DFT results

Q: What does Boltzmann equation in PET-MAD, on a structure that the potential relaxed and DFT didn't give for KTa2Co2BiSb2 in P3m1, no. 156 (temperature: 300)?
A: The mean lattice thermal conductivity at 300 K by the Boltzmann equation in a learned potential is 4.05 W/(m K), the lattice thermal conductivity in its best direction at 300 K by the Boltzmann equation in a learned potential is 5.48 W/(m K), the lattice thermal conductivity in its worst direction at 300 K by the Boltzmann equation in a learned potential is 1.18 W/(m K), the ratio of the best direction's lattice thermal conductivity to the worst's at 300 K by the Boltzmann equation in a learned potential is 4.64, the mean lattice thermal conductivity with one isotope of each element at 300 K by the Boltzmann equation in a learned potential is 4.09 W/(m K) and the mean width of the phonons, as a share of their frequency, at 300 K by the Boltzmann equation in a learned potential is 0.90 %.

Task: estimate the Boltzmann equation in PET-MAD, on a structure that the potential relaxed and DFT didn't result for BaNiO3 (barium nickelate) in P63/mmc, no. 194 (temperature: 300, grain: 50).
Answer: mean lattice thermal conductivity in grains of 50 nm at 300 K by the Boltzmann equation in a learned potential 11.53 W/(m K)

Task: estimate the r2SCAN meta-GGA result for Sr2Y3N4 in R-3m (spin-orbit: if heavy).
Answer: resistivity at 300 K of a square wire 8 nm wide in r2SCAN, with any correction for spin-orbit coupling 34.5 μΩ cm

Task: estimate the r2SCAN meta-GGA result for TaWN2 in P-6m2.
Answer: energy of formation -0.72 eV/atom